Computed values

We ran transition-state theory on r2SCAN+rVV10 on the reaction Ge-Se + H2O → Ge-OH + H-Se of one molecule with one Ge-Se bond in amorphous GeSe2 (at one 2.4 Å bond picked as typical, with the attacked Ge bonded to 4 Se, and the leaving Se to 2 Ge at an angle of 101° to the bond) (remark: not checked against measurements; a learned potential made the glass; the highest of 2 saddles; no tunnelling or back reaction) and found that its lg A at 900 °C (prefactor A in s⁻¹, incl. ZPVE contribution) is 10.8.
We ran transition-state theory on r2SCAN+rVV10 on the reaction Si-O + H2S → Si-SH + H-O of one molecule with one Si-O bond in organosilicate glass (SiCOH) with CH3/Si = 1 (Si<sub>22</sub>C<sub>22</sub>O<sub>33</sub>H<sub>66</sub> model) (representative scissile bond of 1.62 Å, attacked Si center bearing 3 O and 1 C, departing O 2-fold coordinated by Si with a bond angle of 148°) (remark: not checked against measurements; the glass is a bond-switching model; rough, as the saddle's unstable mode wasn't resolved; no tunnelling or back reaction) and found that its lg A at 900 °C (prefactor A in s⁻¹, incl. ZPVE contribution) is 11.5.
When the reaction Si-CH3 + H2S → Si-SH + CH4 of one molecule with one Si-CH3 bond in organosilicate glass (SiCOH) with CH3/Si = 1/3 (Si<sub>30</sub>C<sub>10</sub>O<sub>55</sub>H<sub>30</sub> model) (one bond selected for low E<sub>TS</sub>, r = 1.84 Å, θ(Si–C–X) = 109°/111°/112°, nearest neighbors of attacked Si: 3 O and 1 C, of leaving C: 3 H and 1 Si) is calculated with transition-state theory on r2SCAN+rVV10 (remark: not checked against measurements; the glass is a bond-switching model; no tunnelling or back reaction), the lg A at 900 °C (prefactor A in s⁻¹, incl. ZPVE contribution) is 11.1.
When the reaction Ge-O + NH3 → Ge-NH2 + H-O of one molecule with one Ge-O bond in amorphous-phase GeO<sub>2</sub> (one bond chosen for product stability, 1.76 Å long, coordination 4 O at the attacked Ge and 2 Ge at the leaving O, angle at that O 142°) is calculated with transition-state theory on r2SCAN+rVV10 (remark: not checked against measurements; a learned potential made the glass; no tunnelling or back reaction), the lg A at 25 °C (prefactor A in s⁻¹, incl. ZPVE contribution) is 13.6, the log10(k/s⁻¹) at 400 °C, with the molecule already next to the bond is 8.7, the log₁₀ of the pseudo-first-order rate constant per bond in s⁻¹, in equilibrium with gas at 1 bar and 400 °C is 4.7, the lg A at 400 °C (prefactor A in s⁻¹, incl. ZPVE contribution) is 13.1, the log10(k/s⁻¹) at 900 °C, with the molecule already next to the bond is 10.4 and the log₁₀ of the pseudo-first-order rate constant per bond in s⁻¹, in equilibrium with gas at 1 bar and 900 °C is 4.7.